crystal & space group & case & theory & remark & result \\
\hline
gas-phase reaction Si(CH3)3(N(CH3)2) + Si(OH)2(OSiH3)2 → Si(CH3)3(OSi(OH)(OSiH3)2) + HN(CH3)2 & - & second reactant: a molecular model of a geminal silanol; surface modeled: silica & transition-state theory with Eckart tunneling on r²SCAN-D4//ωB97X-D3(BJ) & not checked against measurements & log10 of the rate constant in cm³ molecule⁻¹ s⁻¹ (100 °C, high-pressure limit) -21.2; log10 of the rate constant in cm³ molecule⁻¹ s⁻¹ (200 °C, high-pressure limit) -20.5; log10 of the rate constant in cm³ molecule⁻¹ s⁻¹ (300 °C, high-pressure limit) -20.1; log10 of the rate constant in cm³ molecule⁻¹ s⁻¹ (400 °C, high-pressure limit) -19.7 \\
substrate-free Hf$_{0.5}$Zr$_{0.5}$O$_2$ film with a thickness of 4 cation layers, cut parallel to the (111) plane of the polar Pca21 crystal & - & P along c, Hf and Zr ordered on alternate planes, 1×2 in-plane supercell, transfer of 1 O²⁻ per 91 Å² from the negative side to the positive side & LDA on r²SCAN+rVV10 geometries & not checked against measurements & surface energy (mean of both faces) 1.5 J/m²; energy relative to the bulk monoclinic (P21/c) phase 588.0 meV per cation; energy of the crystal that it was cut from relative to the bulk monoclinic (P21/c) phase 43.3 meV per cation; energy change from the bare film (per pair of charges put on the faces, negative if favorable) -0.280 eV; vacuum level at the polarization's positive face minus that at its negative face 0.15 eV \\
an isolated pair of neutral Be and Ga atoms & - & lowest electronic state found, the interaction energy over the bare nuclei's repulsion & scalar-relativistic r²SCAN & not checked against measurements & screening function (0.8 Å apart) 0.0264; screening function (0.9 Å apart) 0.0193; screening function (1 Å apart) 0.0144; screening function (1.1 Å apart) 0.0108; screening function (1.2 Å apart) 0.00800; screening function (1.3 Å apart) 0.00578 \\
NH$_3$-adsorbed fluorinated α-Al$_2$O$_3$(0001) slab with 5.1 terminal and 5.1 bridging F per nm² & - & adsorbed without dissociation, 0.73/nm² & r²SCAN+rVV10 & not checked against measurements; a bond of the surface opens & adsorption energy (negative if bound) -1.71 eV \\
baddeleyite-type HfO$_2$ & - & Co$_{i}$, charge +2, spin 1/2, about Ci symmetry, nucleus: O with 4 Hf at 2.17 to 2.23 Å, 3.1 Å from the atom with the most spin, mean of 2 alike & PBEsol on HSE06 geometries & - & isotropic ¹⁷O hyperfine coupling a -0.21 MHz; axial ¹⁷O hyperfine coupling b (A∥ = a + 2b) -0.65 MHz; quadrupole coupling eQVzz/h of ¹⁷O -0.53 MHz; net spin on the atom (in its Voronoi cell) 0.001 electrons \\
Mg substituting for Cu at the (101)[010] symmetric tilt grain boundary in θ-CuAl2 & - & 1.08 solute atoms per nm² & PBEsol + Landauer transport & the same calculation in r2SCAN missed its lab check on pure metals' clean boundaries; a lower structure of the clean boundary exists; may not be converged & specific resistance added to the clean boundary's 0.030 fΩ m²; specific resistance 0.668 fΩ m²; mean electron reflection probability 40.3 %; Landauer conductance per area 0.6035 ×10¹⁵ S/m² \\
Si3Ge (P-4m2) with As on 6.25% of the Ge sites (7.5×10²⁰ cm⁻³) & - & ordered alloy, periodic array of neutral dopants, at the undoped r2SCAN lattice, no spin-orbit coupling & TASK on r²SCAN geometries & not checked against measurements; the sampled k-points may miss some valleys & Fermi level above the conduction band edge (undoped host with as many electrons in jellium) 0.466 eV \\
clean TiN (100) facet & - & reaction toluidine → C7H8N* + H* (by C-H scission, on the surface's metal atoms; toluidine = p-toluidine), lateral cell area: 1.16 nm² & r²SCAN+rVV10 & this method missed its lab check on barriers & activation barrier (from the adsorbed state) 1.55 eV; transition-state energy (relative to the separated reactants) 0.03 eV \\
amorphous SiO$_2$ network & - & reaction Si-O + H2 → Si-H + H-O of one molecule with one Si-O bond, at one 1.64 Å bond picked for a low product, with the attacked Si bonded to 4 O, and the leaving O to 2 Si at an angle of 157° to the bond, in the product & r²SCAN+rVV10 & a learned potential made the glass & distance from the attacked Si to the leaving O 3.66 Å; distance from the attacked Si to the molecule's attacking H 1.45 Å; distance from the molecule's attacking H to the transferred H 2.88 Å; distance from the leaving O to the transferred H 0.97 Å \\
SnF$_4$(001) facet & - & reaction Sn* + 4 F* + 4 Hhfac(g) → Sn vacancy + Sn(hfac)4(g) + 4 HF(g) at a top Sn atom (originally bonded to 6 F), lateral cell area of 1.65 nm² & HSE06-D3(BJ)//r²SCAN+rVV10 & r2SCAN+rVV10 missed its lab check on which materials etch & overall reaction energy per atom removed 3.95 eV \\
C$_2$H$_2$ adsorbed on Si-precovered Rh(111) with 15.9 Si atoms per nm² & - & simulation cell of 1.01 nm² in the surface plane & rev-vdW-DF2 & this method missed its lab check on clean surfaces & adsorption energy (negative if bound) -2.05 eV; change in adsorption energy from the clean surface (positive if weaker) 0.80 eV \\
monoclinic P21/c phase of Hf$_{0.25}$Zr$_{0.75}$O$_2$ with 4.69% uncompensated vacancies on the O sublattice & - & fully relaxed, single Zr$_{24}$Hf$_8$O$_{61}$ SQS & r²SCAN+rVV10 & not checked against measurements & shortest edge of the pseudocubic cell 5.110 Å; middle edge of the pseudocubic cell 5.223 Å; longest edge of the pseudocubic cell 5.253 Å \\
gaseous bis(N,N'-diisopropylacetamidinato)magnesium (Mg(iPr-amd)2) & - & C atom (bonded to 2 N and C; one of 2 alike), isolated molecule & HSE06 ΔSCF on r²SCAN+rVV10 geometries & its lab check passed, but lacked some of these elements & core-level C 1s binding energy (from the vacuum level, calibrated to one measured line) 291.81 eV; core-level C 1s binding-energy shift (relative to C bonded to 4 H in gaseous CH4) 0.97 eV \\
transition state in the aqueous oxidation of the Si-Si bond of SiH3-SiH3 (a cluster model of silicon) by peracetic acid with HF & - & 3 further explicit waters, etchant at 1 mol/L, its parts already together, one-step oxidation; at this point: 2 Si-O bonds form, Si-Si breaks, O-O breaks and 4 H transfers & B3LYP-D4/C-PCM & - & Si-Si distance (bond to the leaving group) 2.428 Å; magnitude of the imaginary frequency 515 cm-1; Si-O distance (forming bond) 1.861 Å; angle between the forming bond and the bond to the leaving group 74 degrees \\
Si(100)-(2×1), with one H on each dimer atom & - & band of the bend of CH bonded to two C and Ru (the 5th highest in wavenumber of 6 such; 2 modes per cell) at the reacting site after the step Si-H* + RuCp2 → Si-Ru(C5H5)* + CpH, 1.2 nm² cell & r²SCAN+rVV10 & the product may have lower forms & harmonic wavenumber of the band's lowest mode 911 cm-1; harmonic wavenumber of the band's highest mode 923 cm-1 \\
SiHN(CH$_3$)$_2$* → N(CH$_3$)$_2$* + SiH* on the Si-terminated (10$\bar{1}$1) surface of hexagonal MoSi$_2$ & - & - & rev-vdW-DF2 & not checked against measurements & reaction energy (each species adsorbed separately) -0.05 eV \\
As dangling bond (backed by one Al, one Ga and one In) with added Cl near the interface of Al2O3 on As-terminated In0.5Ga0.5As(001) & - & interface 2: In$_{0.5}$Ga$_{0.5}$As(001)/Al$_2$O$_3$, lower In$_{0.5}$Ga$_{0.5}$As face, As termination, 0.8 Å into In$_{0.5}$Ga$_{0.5}$As & hybrid DFT (HSE06) & one site in one model; the defect moves or rebonds away from this site; the site was built around H, so may be tight; a lower structure may be missing; the passivant doesn't stay bonded at the defect; not checked against measurements & binding energy (positive if bound) relative to a free Cl atom (Fermi level at the VBM of In0.5Ga0.5As) 1.77 eV \\
bond cleavage in CH$_2$* yielding CH* + H* on ε-TaN(10$\bar{1}$1) terminated by N atoms & - & - & harmonic transition-state theory on rev-vdW-DF2 & this method missed its lab check on barriers & log10 of the forward rate constant in s⁻¹ (200 °C) 9.6; log10 of the forward rate constant in s⁻¹ (300 °C) 10.2; log10 of the forward rate constant in s⁻¹ (400 °C) 10.6; log10 of the backward rate constant in s⁻¹ (300 °C, per site at unit coverages) 3.5 \\
cubic Y2O3 & Ia-3 & N on O's site, in its lowest form at each charge & hybrid DFT (HSE06) & not checked against measurements & relaxation volume (charge -1, Fermi level at the valence band top) 4.0 Å³; relaxation volume (charge -1, Fermi level at the conduction band bottom) -0.6 Å³; slope of the formation energy with tensile biaxial strain in the (001) plane (charge -1, Fermi level at the valence band top, minimum over orientations) -43 meV/%; slope of the formation energy with tensile biaxial strain in the (001) plane (charge -1, Fermi level at the valence band top, maximum over orientations) -34 meV/%; slope of the formation energy with tensile strain under uniaxial stress along [110] (charge -1, Fermi level at the valence band top, minimum over orientations) -27 meV/%; slope of the formation energy with tensile strain under uniaxial stress along [110] (charge -1, Fermi level at the valence band top, maximum over orientations) -4 meV/% \\
diffusion of the Al self-interstitial along the Σ3 (112)[1-10] symmetric tilt grain boundary in CsCl-type IrAl & - & - & DFT (r2SCAN) & not checked against measurements & segregation energy from the same defect in bulk IrAl (negative if bound) -3.25 eV \\
amorphous InGaZnO4 & - & Zn atom (bonded to 3 O; to 4 O without the defect; 2.71 Å from the defect) at interstitial H (charge -1; as a hydroxyl; nearest metals Ga at 2.5 Å, Ga at 2.7 Å, In at 2.7 Å, Zn at 2.7 Å and Ga at 2.8 Å) & DFT (r2SCAN) & not checked against measurements; a learned potential made the glass; it may ionize in a larger cell; metals trap two of the electrons, and in HSE06 such forms are almost never as stable as charge +1; includes a lasting rearrangement of the glass; without the cell's charged background, about 0.2 eV higher per unit of positive charge; with the core hole its sign may differ & initial-state Zn 1s binding-energy shift (relative to its element's mean in the defect-free film) 1.14 eV; initial-state Zn 1s binding-energy shift (relative to the same atom without the defect) 0.40 eV \\
the reaction Ni(CH2CHCH2)(Cp)* → Ni(CH2CHCH)(Cp)* + H* on Al/Ni-terminated NiAl(110) precovered with 2.1 CH2CHCH2 per nm² & - & 0.94 nm² cell & RPBE//rev-vdW-DF2 & the reactant is unbound in this method, so this means little & activation barrier from the adsorbed reactant 1.56 eV \\
wurtzite InN & - & Ta$_{In}$ & DFT (r2SCAN) & - & Bader charge of the Ta atom (defect charge +2) 2.52 e \\
antiperovskite La$_3$PbC & - & relaxed using the r2SCAN functional & r²SCAN + spin-orbit coupling & - & mean Fermi velocity 4.44 ×10⁵ m/s \\
adsorbed cyclo-CCHCHCHCH on the (321) surface of molybdenum & - & - & rev-vdW-DF2 & - & net Bader charge on the adsorbate -0.84 e; work function change on adsorption (one adsorbate per 1.11 nm²) -0.13 eV; highest harmonic wavenumber of the adsorbate 3122 cm-1 \\
Y3Ag3Ga8 & Immm & r2SCAN structure, axes a < b < c & HSE06 + Boltzmann transport with a constant mean free path & the same calculation in r2SCAN missed its lab check & apparent carrier density from the size of the mean Hall coefficient at 295 K 0.476 ×10²² cm⁻³; Hall mobility at 295 K per nm of mean free path 3.82 cm²/(V s) \\
dissociation of adsorbed SiCl$_3$CH$_3$ into adsorbed SiCl$_2$CH$_3$ and an adsorbed Cl atom on Si-terminated PtSi(011) (axes b < a < c) & - & - & harmonic transition-state theory on optB88-vdW//rev-vdW-DF2 & the same calculation in rev-vdW-DF2 missed its lab check on barriers & log10 of the forward rate constant in s⁻¹ (200 °C) 4.5; log10 of the forward rate constant in s⁻¹ (300 °C) 5.9; log10 of the forward rate constant in s⁻¹ (400 °C) 6.8; log10 of the backward rate constant in s⁻¹ (300 °C, per site at unit coverages) -5.6; log10 of the reaction probability per collision from the gas (300 °C) -6.0 \\
Al(CH3)F2 adsorbed on Al/Co-terminated CoAl(110) & - & - & r²SCAN+rVV10//rev-vdW-DF2 & the same calculation in rev-vdW-DF2 missed its lab check; some starts fell apart, so it may be short-lived; the slab's lower magnetic state isn't used & adsorption energy (negative if bound) -1.86 eV; formation energy (against Al(s), CH4(g), HF(g) and H2(g)) -3.89 eV \\
β-Si$_3$N$_4$ & No. 176 & Ga$_{Si}$, charge 0, spin 1/2, about Cs symmetry, nucleus: Si with 4 N at 1.72 to 1.77 Å, 1.77 Å from the atom with the most spin, mean of 2 alike & hybrid DFT (HSE06) & the isotropic part lacks core polarization & isotropic ²⁹Si hyperfine coupling a 25.5 MHz; axial ²⁹Si hyperfine coupling b (A∥ = a + 2b) 0.20 MHz \\
the gas-phase reaction Zn(iBu)Cl → ZnCl + iBu & - & - & ωB97M-V//PBE0-D3(BJ) & this method missed its lab check & bond dissociation enthalpy at 298 K 300.6 kJ/mol; Gibbs energy of reaction at 298 K and 1 bar 248 kJ/mol; Gibbs energy of reaction at 500 K and 1 bar 211 kJ/mol; Gibbs energy of reaction at 700 K and 1 bar 174 kJ/mol \\
wurtzite ZnO with 4.17% Na and 4.17% Sc on the cation sublattice & - & fully relaxed, single Zn$_{44}$Na$_2$Sc$_2$O$_{48}$ SQS & r²SCAN+rVV10 & - & effective coordination number of Zn 4.0; mean bond length of Zn 1.967 Å; effective coordination number of Na 4.0; mean bond length of Na 2.196 Å; effective coordination number of Sc 4.0; mean bond length of Sc 1.989 Å \\
oxidation of the Si-Si bond in the silicon cluster model SiH(SiH$_3$)$_2$-SiH$_3$ by Cl$_2$ in aqueous solution & - & extra explicit H2O: 3, etchant: 1 mol/L, mechanism: one-step oxidation & PBE0-D3(BJ)/SMD//B3LYP-D4 & this method missed its lab check; the change with temperature is unreliable & log10 of the Eyring rate per bond in s⁻¹ (80 °C, 1 mol/L of etchant) 0.0 \\